Computed values

HSE06 gives the magnesium lithium aluminum telluride Mg₂LiAlTe₄ (space group I4̄2m, tetragonal) an average volume per atom of 31.9 Å3/atom.
PET-OMat-S (machine-learned potential) predicts that β-USi2 (space group P6/mmm) (+1% biaxial strain in the (10-10) plane) (remark: without LO-TO splitting) has a highest phonon wavenumber at q = 0 (without LO–TO splitting) of 458 cm⁻¹.